Simulation summary

CaZn2PCl3 [Pm] by PET-OMAD-S+D3(BJ) (machine-learned potential) => mean atomic volume 22.8 A^3/atom
MgSc2SeS2Te [P1] by r²SCAN => effective mass of electrons 1.32 m_0
Ti3TaNb2W3Al3 [Imm2] by mBEEF => mean atomic volume 16.0 A^3/atom
YRhCuZn [F-43m] by GGA-PBEsol => mean atomic volume 16.3 A^3/atom